Simulation summary

Q: What does r²SCAN give for Co2PtNi (space group Pmmm, #47)?
A: The lowest Γ-point phonon frequency excluding acoustic modes (imaginary reported as negative) is 106.3 cm⁻¹.